First-principles data

LaCu2Sn3 [P6/mmm]; MACE-MPA-0 (machine-learned potential); shear modulus (Hill average): 13.83 GPa; Young's modulus (Hill average): 38.79 GPa; elastic constant C11: 89.09 GPa; elastic constant C12: 52.76 GPa; elastic constant C13: 50.88 GPa; elastic constant C33: 111.5 GPa
CsRb2RhF6 [R-3, #148]; DFT (LDA); shear modulus (Hill average): 5.95 GPa; Young's modulus (Hill average): 16.97 GPa; elastic constant C11: 66.04 GPa; elastic constant C12: 42.52 GPa; elastic constant C13: 25.60 GPa; elastic constant C33: 41.92 GPa
BaGeTeO6 [P-6c2, #188]; SevenNet-l3i5 (machine-learned potential); shear modulus (Hill average): 41.71 GPa; Young's modulus (Hill average): 108.4 GPa; elastic constant C11: 195.8 GPa; elastic constant C12: 93.67 GPa; elastic constant C13: 42.22 GPa; elastic constant C33: 113.4 GPa
In4P2AsSb [P-4m2]; DFT-r2SCAN; shear modulus (Hill average): 29.09 GPa; Young's modulus (Hill average): 74.85 GPa; elastic constant C11: 105.0 GPa; elastic constant C12: 25.28 GPa; elastic constant C13: 45.40 GPa
InGa3Te3Se [P3m1, #156]; PET-OMat-S+D3(BJ) (machine-learned potential); shear modulus (Hill average): 16.63 GPa; Young's modulus (Hill average): 41.70 GPa; elastic constant C11: 68.42 GPa; elastic constant C12: 20.77 GPa; elastic constant C13: 10.91 GPa; elastic constant C33: 42.02 GPa
MgScGa6 [P4/mmm, #123]; MACE-MPA-0 (machine-learned potential); shear modulus (Hill average): 20.65 GPa; Young's modulus (Hill average): 55.91 GPa; elastic constant C11: 95.23 GPa; elastic constant C12: 46.49 GPa; elastic constant C13: 49.20 GPa; elastic constant C33: 92.22 GPa
SrCo2GeP [I4mm, #107]; MACE-MPA-0 (machine-learned potential); shear modulus (Hill average): 37.74 GPa; Young's modulus (Hill average): 96.09 GPa; elastic constant C11: 144.5 GPa; elastic constant C12: 44.42 GPa; elastic constant C13: 53.81 GPa; elastic constant C33: 73.31 GPa
YNiZnSi2 [I-4m2, #119]; MACE-MPA-0 (machine-learned potential); shear modulus (Hill average): 69.55 GPa; Young's modulus (Hill average): 174.0 GPa; elastic constant C11: 208.7 GPa; elastic constant C12: 50.58 GPa; elastic constant C13: 78.51 GPa; elastic constant C33: 217.7 GPa